Compound; Case; Functional; Remark; Log10 of the rate constant of the reaction from the adsorbed state in s⁻¹ (250 °C)
bare Pt(111); "reaction Ru(tmm)(CO)3 → Ru(tmm)(CO)2* + CO* (Ru(tmm)(CO)3 = tricarbonyl(trimethylenemethane)ruthenium) at a full inhibitor layer of acetylacetone (enol) (bound by Hacac → C5H7O2* + ½ H2; 2.4 per nm²), 1.67 nm² cell, gas at 10 Pa"; transition-state theory on rev-vdW-DF2//r²SCAN+rVV10; "not checked against measurements; a higher saddle may lie on the way; from a constrained structure, not a true saddle; with estimated vibrations"; -15.0